Sr-substituted polar orthorhombic Hf0.5Zr0.5O2 with Sr on 3.12% of cation sites and 1.56% of the O sites vacant to compensate it (ε = +2% (biaxial), (111) film, Zr16Hf15SrO63 SQS supercell, uniform P reversal, spacer and polar layers trading places) was studied in r2SCAN+rVV10 (remark: this method missed its lab check; another path to the same state is lower; real films switch at far lower fields), where its intrinsic coercive field from the path's steepest slope (forward) equals 12.8 MV/cm and its intrinsic coercive field from the path's steepest slope (backward) equals 12.1 MV/cm.
Within r2SCAN+rVV10, wurtzite AlN with Mg on 16.7% of the cation sites and Ti on 16.7% of the cation sites ((0001) film at -3% biaxial strain, one quasi-random Al32Mg8Ti8N48 cell, uniform polarization reversal through the layered hexagonal structure) (remark: this method missed its lab check; real films switch at far lower fields) is found to have an intrinsic coercive field from the path's steepest slope (forward) of 40.8 MV/cm and an intrinsic coercive field from the path's steepest slope (backward) of 39.4 MV/cm.